First-principles data

Ga7AlAs8 (F-43m) by perturbation theory (r2SCAN) => electronic permittivity, as AMSET was given it 11.1
Ga2Mg2Se5 (P-3m1) by DFT-HSE06 => computed band gap 1.38 eV